Simulation summary

Within r2SCAN on HSE06 geometries, a Pt-on-Ga substitution in beta-Ga$_2$O$_3$ (charge 0, spin 1/2, on the Ga site with 6 O at a mean 2.00 Å, about C1 symmetry, nucleus: O with 3 Ga at 1.89 to 2.11 Å and 1 Pt at 2.06 Å, 2.06 Å from the atom with the most spin) (remark: in a test radical the isotropic part was over 25% off the all-electron value) is found to have an isotropic ¹⁷O hyperfine coupling a of -12.8 MHz and an axial ¹⁷O hyperfine coupling b (A∥ = a + 2b) of -2.80 MHz.
substitutional In on an Si site near the amorphous SiO$_2$/amorphous InGaZnO$_4$ interface (2.1 Å deep in the a-SiO$_2$ layer measured from interface 1, bonded to 4 O) was studied in HISS (remark: one site in one model; a metastable level in HSE06; includes a wider rearrangement of the stack; involves a charge at which the stack's own anions bond to each other; not converged with the cell's size; its depth differs with its charge; the same calculation in HSE06 missed its lab check), where its transition level above valence band of amorphous InGaZnO4 (+1/0) equals 1.69 eV.
The recoil ejection of HF from the surface of rearranged form of amorphous HfO2 with F, then modified (added HF: 5.0 per nm²) (kick along the outward normal to the group HF as a whole, which has 1 F-Hf bond to the surface and whose F lies 2.49 Å below the highest atom, 1.19 nm² cell at 0 K) was studied in HSE06 on r2SCAN geometries (remark: not checked against measurements; a learned potential made the glass), where its frozen-atom removal energy (to take neutral HF far away with every atom frozen) equals 1.68 eV.
Within B2GP-PLYP-D3(BJ)//ωB97X-D3(BJ), the gas-phase ion-pair formation e⁻ + W(NtBu)2(NMe2) → W(NtBu)2⁻ + NMe2⁺ (rearranged) + e⁻ (remark: not checked against measurements) is found to have a thermochemical threshold energy at 0 K of 8.61 eV.
The Si-Al pair ($\mathrm{Si_{C}}$–$\mathrm{Al_{Si}}$) in 4H-SiC (P6$_3$mc) (4H polytype, charge state +1, Si site: 4 C neighbours at 1.88–1.89 Å, C site: 4 Si neighbours at 1.89 Å) was studied in DFT-r2SCAN (remark: such values missed their lab check), where its initial-state C 1s binding-energy shift from the perfect crystal (mean over 2 atoms 2.2 Å from the defect's centre, the lower in value of 2 sorts there) equals 0.33 eV, its initial-state C 1s binding-energy shift from the perfect crystal (one atom 2.2 Å from the defect's centre, the higher in value of 2 sorts there) equals 0.40 eV, its initial-state C 1s binding-energy shift from the perfect crystal (mean over 4 atoms 3.5 Å from the defect's centre, the lower in value of 2 sorts there) equals 0.27 eV, its initial-state C 1s binding-energy shift from the perfect crystal (one atom 3.5 Å from the defect's centre, the higher in value of 2 sorts there) equals 1.14 eV, its initial-state C 1s binding-energy shift from the perfect crystal (one atom 4.3 Å from the defect's centre) equals 0.58 eV and its initial-state C 1s binding-energy shift from the perfect crystal (mean over 2 atoms 4.4 Å from the defect's centre) equals 0.56 eV.
Within DD-r2SCAN + one-dimensional multiphonon theory with HSE06 coupling, the Zn-Ge pair ($\mathrm{Zn_{Si}}$–$\mathrm{Ge_{Si}}$) in diamond cubic Si (spin-polarized, total moment 2 μB at charge state 0 and 1 μB at charge state -1) (remark: the spin is unsure; from an extrapolated curve; such values missed their lab check badly, and real capture can be far faster) is found to have a direct multiphonon capture cross-section at 300 K (hole capture at charge -1) of 2.3e-14 cm².
amorphous Y$_2$O$_3$ with one added Mo atom (charge state q = +1, lowest-energy site per supercell, averaged over supercells) was studied in DFT-r2SCAN (remark: a learned potential made the glass), where its Bader charge of Mo equals 0.79 e and its net spin moment equals 3 μB.
gaseous SeCl(NEt2) (name: chloro(diethylamido)selenium) was studied in ωB97M-V without VV10//ωB97X-D3(BJ), where its dipole moment equals 2.59 D.
Within RPBE//rev-vdW-DF2, AlH(CH3) adsorbed on Al-terminated γ-TiAl(110) precovered with 3.7 CH3CH(CH3)O per nm² (1.37 nm² cell) (remark: the same calculation in rev-vdW-DF2 missed its lab check on clean surfaces; the layer rearranges into a higher form than its reference, and a lower one may exist; the search may have missed a lower arrangement of the layer) is found to have a formation energy (against Al(s) and CH4(g)) of 0.01 eV and a change in adsorption energy from the clean surface (positive if weaker) of -0.01 eV.
the reaction Al(C2H5)2(Cp)* → Al(C2H5)2* + (Cp)* on Al-terminated Ni2Al3(10-11) was studied in harmonic transition-state theory on rev-vdW-DF2 (remark: this method missed its lab check on barriers; the barrier may be too low, as DFT didn't follow the whole path), where its log10 of the backward rate constant in s⁻¹ (300 °C, per site at unit coverages) equals 5.5 and its log10 of the reaction probability per collision from the gas (300 °C) equals 0.0.
Within r2SCAN-D4//ωB97X-D3(BJ), the gas-phase protolysis Ni(CH2CHCH2)Cp + (CH3)3CNH2 → Ni((CH3)3CNH)Cp + CH3CHCH2 (remark: the same calculation in ωB97M-V missed its lab check on activation energies; the saddle lies below the separated products) is found to have an activation enthalpy at 298 K (from separated reactants, singlet path) of 60.1 kJ/mol.
Si–C bond cleavage in the low-k organosilicate cluster model Si(OH)F$_2$–CH$_3$ by F⁻ with NH$_4$⁺ in aqueous solution (associative reaction path, 1 M etchant as a preformed complex, 3 added explicit waters) was studied in ωB97M-V/SMD//B3LYP-D4 (remark: this method missed its lab check), where its electronic energy of the third intermediate relative to the separated reactants (adduct) equals -16.8 kJ/mol, its electronic energy of the fourth transition state relative to the separated reactants (Si-C breaks and H transfer) equals 91.2 kJ/mol and its electronic energy of the product complex relative to the separated reactants equals -153.1 kJ/mol.
Within r2SCAN+rVV10//rev-vdW-DF2, conversion of the ring species cyclo[CCHCHCHCHCH]* to cyclo[CCCHCHCHCH]* with release of H* onto Rh(100) (remark: not checked against measurements) is found to have a reaction energy (each species adsorbed separately) of -0.08 eV.
Within r2SCAN + T-matrix and Boltzmann transport, an interstitial Fe atom in wurtzite AlN (charge state +3, 1 unpaired electron, free-carrier scattering neglected, defect concentration 1 × 10²⁰ cm⁻³) (remark: this method missed its lab check on dopants that give free carriers; the defect's scattering is probably a little low; leaves out scattering by the defect's spin or reorientation) is found to have a mean phonon-defect scattering rate (2 THz) of 0.78 ns⁻¹, a mean phonon-defect scattering rate (3 THz) of 4.6 ns⁻¹, a mean phonon-defect scattering rate (4 THz) of 17 ns⁻¹, a mean phonon-defect scattering rate (6 THz) of 170 ns⁻¹, a mean phonon-defect scattering rate (8 THz) of 140 ns⁻¹ and a mean phonon-defect scattering rate (12 THz) of 220 ns⁻¹.
Within DFT-r2SCAN, an O atom (bonded to 3 In; to 4 In without the defect; 3.08 Å from the defect) at an O vacancy holding one H (charge -1; as H on metal; the missing O was bonded to 2 In, 1 Ga and 1 Zn; nearest metals In at 1.7 Å, Ga at 1.8 Å, Zn at 2.3 Å, In at 2.5 Å and Zn at 3.8 Å) in amorphous mixed oxide of indium, gallium and zinc in the atomic proportions 4:1:1 (remark: not checked against measurements; a learned potential made the glass; metals trap two of the electrons, and in HSE06 such forms are almost never as stable as charge +1; without the cell's charged background, about 0.2 eV higher per unit of positive charge; with the core hole its sign may differ) is found to have an initial-state O 1s binding-energy shift (relative to its element's mean in the defect-free film) of 0.32 eV and an initial-state O 1s binding-energy shift (relative to the same atom without the defect) of -0.06 eV.
Within r2SCAN+rVV10 on rev-vdW-DF2 geometries, an ordered monolayer of the amine C4H11N (R-NH2 → RNH2*, R = butyl) on bare Au(111) surface (molecular coverage 3.92 nm⁻², 2 per periodic cell) (remark: this kind of calculation missed its lab check; such changes were mostly too negative; without the herringbone reconstruction; not every molecule is bonded to the surface) is found to have a change in work function on coating of -1.83 eV.
Within RPBE on rescaled r2SCAN geometries, the defect complex of Ga_Si with off-centre O_Ni in NiSi (Pnma) (isostructural with MnP, 96 atomic sites per supercell) (remark: not checked against measurements; may include binding to the vacancy beside O) is found to have a binding energy (of the most stable configuration found, positive if they attract) of 0.212 eV.
CH$_4$ on an initially clean (110) surface of InAs (intact molecule, surface coverage 0.64 nm^-2) was studied in r2SCAN+rVV10 (remark: this method missed its lab check), where its adsorption energy (negative if bound) equals -0.21 eV.
Within harmonic transition-state theory on rev-vdW-DF2, AlHCl(ads) → AlH(ads) + Cl(ads) on Al-terminated D023-ZrAl$_3$(110) (remark: this method missed its lab check on barriers) is found to have a log10 of the forward rate constant in s⁻¹ (200 °C) of 10.7, a log10 of the forward rate constant in s⁻¹ (300 °C) of 11.1, a log10 of the forward rate constant in s⁻¹ (400 °C) of 11.4 and a log10 of the backward rate constant in s⁻¹ (300 °C, per site at unit coverages) of 10.7.
Within DFT-r2SCAN, the H-O pair ($\mathrm{H_{i}}$–$\mathrm{O_{S}}$) in molybdenite (MoS$_2$) (P6$_3$/mmc) (2H polytype, at the measured lattice, charge 0, Cs symmetry, atom: the defect's H, with 1 O as neighbours) is found to have an on-site force constant (stiffest axis, with all other atoms held) of 43.9 eV/Å², an on-site force constant (middle axis, with all other atoms held) of 2.14 eV/Å², an on-site force constant (softest axis, with all other atoms held) of 1.39 eV/Å² and a harmonic zero-point energy with H less that with D of 84 meV.
The A step (close-packed, with a square microfacet) on the (111) surface of Ni (Fm-3m) (unreconstructed, one layer high) was studied in DFT-PBEsol (remark: not checked against measurements; fitted to a few narrow terraces), where its step-step repulsion coefficient A (in an energy per length of A/w² for terraces of width w) equals 100 meV Å.
Within DFT-r2SCAN, a Ga atom (bonded to 5 O at 1.86 to 2.17 Å) in amorphous gallium zinc oxide with an atomic Ga:Zn ratio of 5:1 (pristine structure from quench run 5) (remark: such values missed their lab check; a learned potential made the glass) is found to have a quadrupole coupling C_Q of ⁷¹Ga of -19.1 MHz and a field-gradient asymmetry η of 0.59.
The reaction Si-Si + NH3 → Si-NH2 + H-Si of one molecule with one Si-Si bond in Si-rich hydrogenated amorphous silicon nitride (a-SiN:H, 13 at.% H, Si$_{52}$N$_{56}$H$_{16}$ supercell) (single representative site, bond length 2.36 Å, nearest neighbors 1 H, 2 N and 1 Si for the attacked Si and 3 N and 1 Si for the leaving Si, whose other bonds lie at 104°, 107° and 116° to the breaking bond) was studied in r2SCAN+rVV10 (remark: this method missed its lab check on reaction energies; the glass is a bond-switching model), where its reaction energy (from the free gas and the empty glass, negative if favourable) equals 0.50 eV.
The reaction H* + H* → H2(g) (recombinative desorption) at two bonded surface atoms (Ga-H and P-H) on otherwise uncovered GaP(110) (computational cell spanning 1.25 nm^2) was studied in HSE06-D3(BJ)//r2SCAN+rVV10 (remark: r2SCAN+rVV10 missed its lab check on barriers; a higher saddle may lie on the way; a state may be no true minimum), where its reverse barrier (from the adsorbed products) equals 1.34 eV.